{"compound": "trigonal HfTa3C2", "space_group": "P-3m1", "method": "HSE06", "density of states within about 0.4 eV of the Fermi level [states/eV per atom]": 0.350, "shear modulus (Hill average) [GPa]": 165.7, "Young's modulus (Hill average) [GPa]": 404.4, "elastic constant C11 [GPa]": 510.9, "elastic constant C12 [GPa]": 107.3, "elastic constant C13 [GPa]": 110.3}
{"compound": "rhombohedral Ag2Cu7", "space_group": "R-3", "method": "PET-OMat-S (machine-learned potential)", "volume [Å³ per atom]": 13.2}